DFT results

ordered Mg0.5Zn0.5Se (I-42d); BEEF-vdW; formation energy -1.00 eV/atom
Zr-Ru-Cu-Zn compound ZrRuCuZn (Pmmm); PBEsol; formation energy -0.22 eV/atom
CuTl2PS2 (I-4m2); WC; formation energy -0.07 eV/atom
Sr2Al3Ge (strontium aluminum germanide) (Pmm2); HSE06; formation energy -0.40 eV/atom
GaAlB2As2P2 (Pm); PBEsol; formation energy -0.07 eV/atom
BeCdSeTe (Cc); TM; formation energy -0.46 eV/atom
MgLaZn2Cd (I-4m2); HSE06 (remark: doubtful: it includes the strain energy of another functional's geometry); formation energy -0.31 eV/atom
SnSeS (P2/m); LDA (remark: doubtful: it includes the strain energy of another functional's geometry); formation energy -0.42 eV/atom
MoAlO4 (molybdenum aluminum oxide) (Cmmm); r²SCAN+rVV10 (remark: doubtful: it includes the strain energy of another functional's geometry); formation energy -2.68 eV/atom
ZrTaSi (zirconium tantalum silicide) (P4/nmm); optB88-vdW; formation energy -0.66 eV/atom
TaPd (P4/mmm); PET-OMat-S (machine-learned potential); formation energy -0.30 eV/atom
In2Ga5N6Sb (R3m); PET-OMAD-S (machine-learned potential); formation energy -0.25 eV/atom
CuHgInTe3 (copper mercury indium telluride) (Cm); vdW-DF-cx; formation energy -0.14 eV/atom
In2S2Te (I41md); LDA (remark: doubtful: it includes the strain energy of another functional's geometry); formation energy -0.48 eV/atom
AgAuAl2O4 (silver gold aluminum oxide) (P-6m2); LDA; formation energy -2.26 eV/atom
CdGaAsS (R3m); RPA@r²SCAN; formation energy -0.64 eV/atom